Calculated properties

When a (010)-oriented film of FePd5 (about 11 Å thick, with Ni for the outermost Pd) is calculated with r²SCAN (remark: doubtful), the density of states within about 0.2 eV of the Fermi level is 0.743 states/eV per atom.
When AgGaS2O8 in C2/m, #12 is calculated with DD-RSH-CAM, the calculated band gap is 7.63 eV.
When Ba2PtPd(010) in P21/m, #11 (6.9 Å film) is calculated with r²SCAN, the electron affinity is 2.51 eV.
We ran r²SCAN on RaO(11-20) in P63/mmc, #194 (7.8 Å film) and found that its electron affinity is 0.68 eV.
When a substitutional lanthanum impurity at the zirconium site (site 1 of 2) in BaSr3Zr4O12 in Pm, #6 (1 in 8) is calculated with B3LYP, the calculated widest gap near the Fermi level is 4.496 eV, the calculated gap between filled and empty levels is 0.000 eV, the net spin moment of the cell is 1 μB and the largest spin moment on one atom is 0.225 μB.
We ran SCAN on a neutral Zn interstitial in ScNiZn3 in Pm-3m (30-atom cell, from the pure elements) (remark: doubtful: it includes the strain energy of another functional's geometry) and found that its defect formation energy is 1.05 eV.
We ran HISS on a substitutional selenium impurity at the sulfur site (site 10 of 10) in Ta2W3S10 in P1, #1 (1 in 20) and found that its density of states within about 0.4 eV of the Fermi level is 0.205 states/eV per atom.
When LiAuC2(11-20) in P-6m2, #187 (5.6 Å film) is calculated with HISS+SOC (remark: doubtful: it includes the strain energy of another functional's geometry), the surface energy is 0.27 J/m².
We ran MS0 on the (100) surface of Cr2As in P4/nmm (8.7 Å film) (remark: doubtful) and found that its density of states within about 0.2 eV of the Fermi level is 0.487 states/eV per atom, its spin polarisation near the Fermi level is -2.19 % and its largest spin moment on one atom is 3.506 μB.
We ran MACE-MPA-0 (machine-learned potential) on Be substituting for Si in alpha-quartz SiO2 in P3221 (1 in 9) (remark: doubtful) and found that its substitution energy is 5.85 eV.
We ran r²SCAN on ScMn4Al8 in C2/m, #12 and found that its density of states within about 0.4 eV of the Fermi level is 0.567 states/eV per atom.
We ran GGA-PBEsol on BaNiCu2 in R-3m, #166 and found that its lowest optical phonon at the zone centre (negative if imaginary) is 49.12 cm⁻¹.
When a substitutional hafnium impurity at the magnesium site in B4 MgSe (1 in 24) is calculated with HSE, the calculated widest gap near the Fermi level is 3.360 eV, the calculated gap between filled and empty levels is 0.218 eV, the net spin moment of the cell is 2 μB and the largest spin moment on one atom is 1.190 μB. Measurements on undoped MgSe (zinc blende, F-43m) find a band gap of 4.05 eV (300 K).
We ran r2SCAN+rVV10 on Pt3Ni3Ge4 in Amm2, #38 and found that its density of states within about 0.4 eV of the Fermi level is 0.397 states/eV per atom.
We ran SevenNet-0+D3(BJ) (machine-learned potential) on Nb substituting for S in SO3 in P21/c (1 in 8) and found that its substitution energy is -2.59 eV.
We ran GGA-PBEsol on TaNb3Ru4(110) in P4/mmm, #123 (8.6 Å film) and found that its density of states within about 0.2 eV of the Fermi level is 1.000 states/eV per atom.
When a neutral phosphorus-on-palladium antisite defect in Rb2PdP2 in Cmcm, #63 (30-atom cell, from the pure elements) is calculated with LDA (remark: doubtful: it includes the strain energy of another functional's geometry), the defect formation energy is 1.83 eV.
When BaMoO4(001) in P21/m, #11 (7.5 Å film) is calculated with GGA-PBEsol, the calculated band gap is 4.23 eV. In the lab, bulk BaMoO4 (scheelite, I41/a) shows an optical gap of 4.5 eV (powder, ball-milled 5 h at 500 rpm, crystallite size 24 nm, UV-Vis absorption).
We ran r²SCAN on a neutral carbon vacancy in Si5C in P2/m, #10 (24-atom cell) and found that its largest shift of a host atom is 1.849 Å.
We ran HISS on Sn substituting for Al (next to 6 Al and 6 Cu) in Cu3Al4 in R-3m (6.25% Sn) and found that its density of states within about 0.4 eV of the Fermi level is 0.247 states/eV per atom.
We ran SCAN0 on Tl5In3Zr2Te8 in P1, #1 and found that its calculated band gap is 1.34 eV.
We ran optB88-vdW on BaLa2Zn3(110) in P4/mmm, #123 (10.7 Å film) (remark: doubtful: it includes the strain energy of another functional's geometry) and found that its surface energy is 0.99 J/m².
When neutral fluorine at an interstitial site in RuWO5 in Pmma, #51 (28-atom cell) is calculated with revTPSS, the density of states within about 0.4 eV of the Fermi level is 0.209 states/eV per atom.
We ran MS-PBEl on a neutral zinc vacancy in Pd2ZnIn in Fm-3m, #225 (32-atom cell) and found that its density of states within about 0.4 eV of the Fermi level is 0.387 states/eV per atom.